BiSbTe$_{3}$ (P2/m), Al$_{Sb}$, alloy with an ordered atomic arrangement / DD-RSH-CAM / shortest Al–Te bond length, q = 0: 2.80 Å / aluminum displacement from the lattice site in the 0 charge state: 0.17 Å